First-principles data

B2 RuAl, -0.8% uniaxial deformation along [001] by PET-MAD-S 1.6 (machine-learned potential) => strain energy E$_s$ 0.617 meV/atom, σ$_{uniaxial}$ (tensile > 0) -1.885 GPa
ordered Mg$_{0.5}$Zn$_{0.5}$O in R$\bar{3}$m, -2% uniaxial deformation along [0001] by DFT-LDA => strain energy E$_s$ 3.442 meV/atom, σ$_{uniaxial}$ (tensile > 0) -5.915 GPa
rutile TiO$_2$, (100) in-plane biaxial strain of +3% by optB86b-vdW => strain energy E$_s$ 18.08 meV/atom, direction-averaged in-plane stress σ$_{ip}$ (positive for tension) 9.559 GPa
Ba$_2$NbTiO$_6$ in P4/mmm, +3.6% shear deformation between [100] and [001] by PET-OMat-S (machine-learned potential) => strain energy E$_s$ 5.323 meV/atom, shear stress σ$_s$ 3.434 GPa
HfSSe in P2/m, +0.5% uniaxial strain along [001] by PET-OMat-S+D3(BJ) (machine-learned potential) => strain energy E$_s$ 0.212 meV/atom, σ$_{uniaxial}$ (tensile > 0) 0.601 GPa
SnO$_2$, atomically thin sheet, uniaxially strained in-plane by +2%, normal to a shortest lattice vector by rigid-ion Morse (force field) => strain energy E$_s$ 5.338 meV/atom, uniaxial membrane stress (negative in compression) 2.776 N/m
ZrAl$_5$C$_6$ in C2/m, +1.5% shear deformation between [010] and [001] by SevenNet-l3i5 (machine-learned potential) => strain energy E$_s$ 0.572 meV/atom, shear stress σ$_s$ 1.149 GPa
BaCl$_2$ in Pnma, (001) in-plane biaxial strain of -2.4% by GGA-PBEsol => strain energy E$_s$ 5.798 meV/atom, direction-averaged in-plane stress σ$_{ip}$ (positive for tension) -1.342 GPa